Q: What does r2SCAN, averaged at 300 K, over all directions give for Ag2MgSiS4 in Pc?
A: The ⟨mh*⟩ is 1.85 m0.

Task: estimate the r2SCAN+rVV10, without spin-orbit coupling, averaged at 300 K, over all directions result for Li2ZrS3 in C2/m.
Answer: ⟨mh*⟩ 0.91 m0

Task: estimate the r2SCAN+rVV10, averaged at 300 K result for Nd5As2O10Cl in C2/m.
Answer: ⟨mh*⟩ 4.18 m0

Q: What does r2SCAN, averaged at 300 K, over all directions give for BaSiN2 in Cmce?
A: The ⟨mh*⟩ is 0.98 m0.

Task: estimate the r2SCAN+rVV10, averaged at 300 K result for ZnIn2SnO6 in R3.
Answer: ⟨mh*⟩ 4.40 m0

Task: estimate the r2SCAN, averaged at 300 K, over all directions result for Ag2ZnSiO4 in Pc.
Answer: ⟨mh*⟩ 4.84 m0

Q: What does r2SCAN+rVV10, averaged at 300 K give for chalcopyrite AgAlSe2 in I-42d?
A: The ⟨mh*⟩ is 1.13 m0.

Q: What does r2SCAN, averaged at 300 K, over all directions give for ZnBeSi2N4 in I-4?
A: The ⟨mh*⟩ is 2.23 m0.

Task: estimate the r2SCAN+rVV10, without spin-orbit coupling, averaged at 300 K, over all directions result for CuCdAlTe3 in Cm.
Answer: ⟨mh*⟩ 0.45 m0

Q: What does r2SCAN+rVV10, averaged at 300 K give for cubic K2SiF6?
A: The ⟨mh*⟩ is 8.23 m0.

Task: estimate the r2SCAN+rVV10, without spin-orbit coupling, averaged at 300 K, over all directions result for Sr2FeTaO6 in C2/m.
Answer: ⟨mh*⟩ 2.29 m0

Q: What does r2SCAN, averaged at 300 K, over all directions give for ordered Mg0.5Cd0.5O in R-3m?
A: The ⟨mh*⟩ is 1.34 m0.